DFT results

When Ti2TaC2 (No. 15) is calculated with OFR2, the mean density of states in a window of roughly ±0.2 eV centred on EF is 0.461 states/eV per atom.